Simulation summary

* CH$_{2}$NH* → CH$_{2}$N* + H* on the Al-terminated RuAl(100) surface: RPBE//rev-vdW-DF2 activation energy from the adsorbed reactant 1.71 eV, apparent activation energy relative to the gas-phase reactant 0.53 eV
* surface reaction AlH$_{3}$F_ads → AlH$_{3}$_ads + F_ads on single-crystal Ru(0001): RPBE//rev-vdW-DF2 activation energy from the adsorbed reactant 2.16 eV
* elementary step Mo(N(CH$_{3}$)$_{2}$)4* → Mo(CH$_{3}$NCH$_{2}$)(N(CH$_{3}$)$_{2}$)3* + H* on the C-covered Mo(110) surface (9.1 C atoms nm⁻²), 1.75 nm² cell: rev-vdW-DF2 (remark: this method missed its lab check on clean surfaces' barriers; the surface itself rearranges; the layer rearranges into a lower form than its reference; it may split as it lands; the layer has a lower arrangement that the search missed; counts from the reactant's rearranged layer; may include a further rebuilding of the surface) activation energy from the adsorbed reactant 0.81 eV
* elementary step Ir(C$_{2}$H$_{4}$)$_{2}$* → Ir(C$_{2}$H$_{4}$)* + C$_{2}$H$_{4}$* on IrAl(110) with mixed Al/Ir termination: optB88-vdW//rev-vdW-DF2 (remark: the same calculation in rev-vdW-DF2 missed its lab check) activation energy from the adsorbed reactant 0.75 eV
* the reaction CH3CHCH2* → CH2CHCH2* + H* on Al/Rh-terminated RhAl(110): RPBE//rev-vdW-DF2 activation energy from the adsorbed reactant 0.83 eV, apparent activation energy relative to the gas-phase reactant 0.62 eV
* splitting of an adsorbed C$_{2}$H$_{6}$ molecule into 2 CH$_{3}$ adspecies on Rh(111): rev-vdW-DF2 (remark: this method missed its lab check) activation energy from the adsorbed reactant 1.96 eV, apparent activation energy relative to the gas-phase reactant 1.67 eV
* reaction H2* → 2 H* on Al/Ni-terminated NiAl(110) precovered with 12.8 Al per nm², 0.94 nm² cell: RPBE//rev-vdW-DF2 activation energy from the adsorbed reactant 1.04 eV, reverse E$_{a}$ relative to isolated adsorbed products 1.04 eV, apparent activation energy relative to the gas-phase reactant 1.05 eV, ΔE$_{a}$,app (covered − clean), with gas-phase reference states 0.66 eV
* SiCl$_{2}$* → SiCl* + Cl* on Co/Si-terminated CoSi(100): rev-vdW-DF2 (remark: this method missed its lab check; the saddle has no imaginary mode on a rigid slab) activation energy from the adsorbed reactant 0.23 eV, apparent activation energy relative to the gas-phase reactant -2.19 eV
* reaction Al(N(CH3)2)(C2H5)* → Al(N(CH3)2)* + C2H5* on Al-terminated γ-TiAl(110): optB88-vdW//rev-vdW-DF2 (remark: the same calculation in rev-vdW-DF2 missed its lab check) activation energy from the adsorbed reactant 0.85 eV
* the reaction Al(CH3CH(CH2)CH3)3I* → Al(CH3CH(CH2)CH3)2I* + CH3CH(CH2)CH3* on Al/Sc-terminated Al3Sc(111): optB88-vdW//rev-vdW-DF2 (remark: the same calculation in rev-vdW-DF2 missed its lab check; an adsorbate has partly split) activation energy from the adsorbed reactant 0.55 eV
* the reaction CH3N(CH3)CH2CHCH2* → N(CH3)2* + CH2CHCH2* on Al-terminated θ-CuAl2(001): r2SCAN+rVV10//rev-vdW-DF2 (remark: the same calculation in rev-vdW-DF2 missed its lab check) activation energy from the adsorbed reactant 1.02 eV, apparent activation energy relative to the gas-phase reactant -1.03 eV
* reaction Ni(tmeda)* → Ni(CH3N(CH3)CH2CHN(CH3)CH3)* + H* on Ni(111), tmeda: tetramethylethylenediamine: optB88-vdW//rev-vdW-DF2 (remark: the same calculation in rev-vdW-DF2 missed its lab check; the barrier may be too low, as DFT didn't follow the whole path) activation energy from the adsorbed reactant 1.56 eV
* surface reaction cyclo[C(CH$_{3}$)CH$_{2}$CH$_{2}$CH$_{2}$CH](ads) → cyclo[C(CH$_{3}$)CH$_{2}$CH$_{2}$CHCH](ads) + H(ads) on Ir(211): r2SCAN+rVV10//rev-vdW-DF2 (remark: the same calculation in rev-vdW-DF2 missed its lab check) activation energy from the adsorbed reactant 0.26 eV, apparent activation energy relative to the gas-phase reactant -2.39 eV
* Zn(C$_{2}$H$_{5}$)(ads) → Zn(ads) + C$_{2}$H$_{5}$(ads) on W(110): r2SCAN+rVV10//rev-vdW-DF2 (remark: the same calculation in rev-vdW-DF2 missed its lab check) activation energy from the adsorbed reactant 0.13 eV
* surface reaction CH$_{3}$CH(ads) → CH$_{2}$CH(ads) + H(ads) on C49-TiSi$_{2}$(021) with Si termination (lattice parameters a < c < b): r2SCAN+rVV10//rev-vdW-DF2 (remark: the same calculation in rev-vdW-DF2 missed its lab check) activation energy from the adsorbed reactant 0.60 eV
* the reaction Ti(NH2)Br3* → Ti(NH2)Br2* + Br* on N/Ti-terminated TiN(100): optB88-vdW//rev-vdW-DF2 (remark: the same calculation in rev-vdW-DF2 missed its lab check) activation energy from the adsorbed reactant 0.90 eV
* I loss from MoOI$_{3}$* to give MoOI$_{2}$* and I* on the Si-terminated (10-11) facet of hexagonal-phase MoSi$_{2}$: r2SCAN+rVV10//rev-vdW-DF2 (remark: the same calculation in rev-vdW-DF2 missed its lab check; the surface itself rearranges) activation energy from the adsorbed reactant 0.03 eV
* Al(CH$_{3}$CH(CH$_{2}$)CH$_{3}$)* decomposition to Al* and CH$_{3}$CH(CH$_{2}$)CH$_{3}$* on aluminum-terminated Al$_{3}$Ta(110): RPBE//rev-vdW-DF2 activation energy from the adsorbed reactant 0.59 eV
* SiH$_{3}$OC(CH$_{3}$)(CHC(CH$_{3}$)(O))* → acac* + SiH$_{3}$* on the Si-terminated (011) surface of MnP-type RhSi (b < a < c), acac: acetylacetonate: rev-vdW-DF2 (remark: this method missed its lab check; a lower, chelated state may have been missed; DFT didn't follow the whole path) activation energy from the adsorbed reactant 0.79 eV
* the reaction SiH2I2* → SiHI2* + H* on Ni/Si-terminated NiSi(010) (axes b < a < c): optB88-vdW//rev-vdW-DF2 (remark: the same calculation in rev-vdW-DF2 missed its lab check) activation energy from the adsorbed reactant 0.06 eV, apparent activation energy relative to the gas-phase reactant -1.12 eV
* surface reaction CH$_{3}$NCH$_{2}$_ads → CH$_{3}$NCH_ads + H_ads on single-crystal Co(0001): optB88-vdW//rev-vdW-DF2 (remark: the same calculation in rev-vdW-DF2 missed its lab check) activation energy from the adsorbed reactant 0.20 eV, apparent activation energy relative to the gas-phase reactant -1.19 eV
* the reaction Al(N(CH3)2)Cl2* → Al(N(CH3)2)Cl* + Cl* on Al-terminated Al3Ti(110): rev-vdW-DF2 (remark: this method missed its lab check) activation energy from the adsorbed reactant 0.26 eV, apparent activation energy relative to the gas-phase reactant -2.22 eV
* dissociation of SiH$_{2}$N(C(CH$_{3}$)(NCH(CH$_{3}$)$_{2}$))(CH(CH$_{3}$)$_{2}$)* into iPr-amd* and SiH$_{2}$* on Si-terminated CoSi$_{2}$(111), iPr-amd: N,N'-diisopropylacetamidinate: optB88-vdW//rev-vdW-DF2 (remark: the same calculation in rev-vdW-DF2 missed its lab check) activation energy from the adsorbed reactant 0.83 eV
* I loss from SiBrI* to give SiBr* and I* on the Si-terminated (210) facet of HfSi (axis convention b < c < a): optB88-vdW//rev-vdW-DF2 (remark: the same calculation in rev-vdW-DF2 missed its lab check) activation energy from the adsorbed reactant 0.10 eV